Simulation summary

[DFT (PBEsol)] trigonal SnTi₃Zr₃Hf (space group P3m1): formation enthalpy = -0.12 eV per atom